Calculated properties

r²SCAN run on hexagonal Al5C3N (space group P63/mmc) finished: modulus of rigidity = 124 GPa, E = 303 GPa
r²SCAN+rVV10 run on cubic perovskite lead(II) titanate finished: modulus of rigidity = 106 GPa, E = 270 GPa [observed: PbTiO3 (P4mm): Young's modulus = 81 GPa (298 K)]
r²SCAN+rVV10 run on monoclinic TlIO7Se (space group P21) finished: modulus of rigidity = 20 GPa, E = 51 GPa
r²SCAN run on Li2NbNi9Cu2Sb4 (space group I4/mmm) finished: modulus of rigidity = 39 GPa, E = 103 GPa
r²SCAN run on Hf9Si8N16 (space group P63/mcm) finished: modulus of rigidity = 95 GPa, E = 241 GPa
r²SCAN run on hexagonal hafnium(IV) carbide (HfC) (space group P63/mmc) finished: modulus of rigidity = 82 GPa, E = 216 GPa [observed: HfC (Fm-3m): shear modulus = 193 GPa (polycrystal, 298 K, C/Hf 0.967, adjusted to zero porosity), Young's modulus = 480 GPa (ceramic)]
r²SCAN+rVV10 run on BaCaTe2 (space group P-3m1) finished: modulus of rigidity = 22 GPa, E = 54 GPa
r²SCAN run on hexagonal InPt (space group P63/mmc) finished: modulus of rigidity = 33 GPa, E = 92 GPa
r²SCAN run on hexagonal SnRhY (space group P-62m) finished: modulus of rigidity = 45 GPa, E = 119 GPa
r²SCAN run on tetragonal Tc4NbTi3 (space group I4/mmm) finished: modulus of rigidity = 91 GPa, E = 240 GPa
r²SCAN run on La3ThN4 (space group Pm-3m) finished: modulus of rigidity = 78 GPa, E = 198 GPa
r²SCAN run on tetragonal Ag2BaSiTe4 (space group I-42m) finished: modulus of rigidity = 10 GPa, E = 27 GPa
r²SCAN run on cubic ZnRh2Ti (space group Fm-3m) finished: modulus of rigidity = 97 GPa, E = 253 GPa
r²SCAN run on cubic ZnSc3C (space group Pm-3m) finished: modulus of rigidity = 74 GPa, E = 178 GPa
r²SCAN+rVV10 run on monoclinic ZnNi3ZrMgSb3 (space group Cm) finished: modulus of rigidity = 57 GPa, E = 147 GPa
r²SCAN+rVV10 run on monoclinic Al2Hg3Mg2Li2S9 (space group Cm) finished: modulus of rigidity = 19 GPa, E = 50 GPa